DFT results

Compound, Space group, System, Theory, Remark, Result, measured
pristine TiN(100) surface, -, "reaction MeOH → OMe* + H* (dissociative adsorption), 1.16 nm² cell", r²SCAN+rVV10, its electronic state is in doubt, H-O distance at the transition state (a bond that the reaction breaks) 1.26 Å; lower bound on the transition state's imaginary frequency 1059 cm-1, -
Co (cobalt metal), "Fm-3m, cubic", "(4 0 1) facet, unreconstructed, vicinal to (100)", r²SCAN+rVV10 on rescaled PBEsol geometries, not checked against measurements, surface energy 3.09 J/m², "Co (Fm-3m): mean surface energy = 2.282 J/m² (high temperature, near melting point)"
an O vacancy with added H near the interface of Al2O3 on In-terminated InAs(001), -, "0.4 Å into the amorphous Al2O3 from interface 1, the upper cation-terminated (001) face of InAs against Al2O3", HSE06, one site in one model; includes a wider rearrangement of the stack; a lower structure may be missing; not checked against measurements, binding energy (positive if bound) relative to a free H atom (Fermi level at mid-gap of InAs) 2.34 eV; binding energy (positive if bound) relative to a free H atom (Fermi level at the CBM of InAs) 2.46 eV, -
near-interface Zr-O bond in monoclinic ZrO₂(001) on a-SiO₂, -, "0.3 Å into the monoclinic ZrO2 from interface 1, total charge 0, reaction: Zr-O + H2 → Zr-H + H-O", r²SCAN + harmonic transition-state theory, one path at one site in one model; only H's modes are counted; no tunnelling; not checked against measurements, "kinetic isotope effect on the forward rate, hydrogen over deuterium (at 125 °C) 1.5; kinetic isotope effect on the forward rate, hydrogen over deuterium (at 400 °C) 1.7; kinetic isotope effect on the reverse rate, hydrogen over deuterium (at 125 °C) 3.5; kinetic isotope effect on the reverse rate, hydrogen over deuterium (at 400 °C) 2.3", -
amorphous In-Ga mixed oxide with a molar In-to-Ga ratio of 1:5, -, "Ga atom (bonded to 4 O; 2.67 Å from the defect) at an O vacancy holding one H (charge +1; as H on metal; the missing O was bonded to 1 In and 2 Ga; nearest metals Ga at 1.7 Å, In at 2.2 Å, Ga at 2.8 Å, Ga at 3.0 Å and Ga at 3.3 Å)", LAK on r²SCAN geometries, such values missed their lab check; a learned potential made the glass; includes a lasting rearrangement of the glass, quadrupole coupling C_Q of ⁷¹Ga 13.9 MHz, -
β-Si₃N₄(10-10) with a mixed termination of 4.5 NH₂ nm⁻² and 4.5 NH nm⁻², -, "etch step (*N)SiF3 + H2O(g) → *NH + SiF3(OH)(g) (H2O breaking the last Si-N back bond; once the site has reacted with 2 HF; the site also has a dative bond to *NH2), 1.32 nm² cell", r²SCAN+rVV10, -, "highest occupied level of the slab (before the step, relative to vacuum) -4.98 eV; lowest unoccupied level of the slab (before the step, relative to vacuum) -0.89 eV; change in the cell's outward dipole (at the transition state, from the surface before the step) -0.01 e Å", -
WBr₂F₃ + HF → WBrF₄ + HBr protolysis transition state in the gas phase, -, doublet path, ωB97X-D3(BJ), -, W-Br distance (breaking bond) 2.70 Å; W-Br Mayer bond order (breaking bond) 0.49; H-F distance (breaking bond) 1.31 Å; H-F Mayer bond order (breaking bond) 0.28; W-F distance (forming bond) 2.04 Å; W-F Mayer bond order (forming bond) 0.60, -
hydrogen interstitial in the subsurface region of Ru(10-10), -, "the most weakly bound atom of an adsorbed layer of 14.4 H atoms/nm² (10 per cell), with the others left on the surface, most stable site 2.15 to 4.3 Å deep", rev-vdW-DF2, this method missed its lab check on pure metals, energy relative to H on the surface 0.73 eV, -
OH-terminated α-cristobalite SiO₂(101) with 4.9 OH nm⁻² as single silanols, -, "reaction O-GaEt2* + N2O → O-GaEt(OEt)* + N2 (oxidant's insertion; following O-H* + GaEt3 → O-GaEt2* + C2H6; the grafted Ga is bonded to one O and one OH of the surface), 1.63 nm² cell", HSE06-D3(BJ)//r²SCAN+rVV10 with a ωB97M-V cluster correction, not checked against measurements, "activation barrier (from the adsorbed state) 2.18 eV; transition-state energy (relative to the separated reactants) 1.94 eV; reverse barrier (from the adsorbed products) 5.80 eV; overall barrier (largest rise from any state to a later one, desorption included) 2.18 eV", -
bare AlN(10-10), -, "ordered monolayer of the thiol C4H10S (R-SH → RS* + H*, R = butyl, H* on a surface anion), 4.32 molecules per nm², 2 per cell", optB88-vdW on rev-vdW-DF2 geometries, not checked against measurements, "reaction energy per molecule (from the uncoated surface and the gas, negative if favourable) -3.38 eV", -
"the aqueous cleavage of the Si-Si bond of SiH2-Si on an edge of a ten-atom cage cut from silicon and capped with H, as on a (100) face (a cluster model of silicon) by OH⁻ with N(CH3)4⁺", -, "3 further explicit waters, etchant at 1 mol/L, its parts already together, associative path", PBE0-D3(BJ)/SMD//B3LYP-D4, this method missed its lab check, "Gibbs energy of the reactant complex relative to the separated reactants (25 °C) 22.5 kJ/mol; Gibbs energy of the first transition state relative to the separated reactants (Si-O forms, 25 °C) 45.0 kJ/mol; Gibbs energy of the first intermediate relative to the separated reactants (adduct, 25 °C) 14.2 kJ/mol; Gibbs energy of the second intermediate relative to the separated reactants (with the bond broken and a new group on the center, 25 °C) 12.3 kJ/mol; Gibbs energy of the third transition state relative to the separated reactants (H transfer, 25 °C) 25.4 kJ/mol; Gibbs energy of the product complex relative to the separated reactants (25 °C) -36.9 kJ/mol", -
transition state of the gas-phase ligand exchange Ir(EtCp)(CO)2 + Al(CH3)3 → Ir(CH3)(CO)2 + Al(EtCp)(CH3)2, -, "singlet path, step 1 of 2", ωB97X-D3(BJ), -, Al-C distance (bond that the reaction forms) 2.47 Å; Al-C Mayer bond order (bond that the reaction forms) 0.28, -